| Crystal | Symmetry | Case | Method | Lowest ω_opt(Γ) (< 0 if imaginary) [cm-1] |
|---|---|---|---|---|
| LuBiO4 | No. 15 | - | r²SCAN | 83.97 |
| PtSnTe3S | No. 156 | -1% uniaxial strain parallel to [11-20] | r2SCAN+D3(BJ) | 26.85 |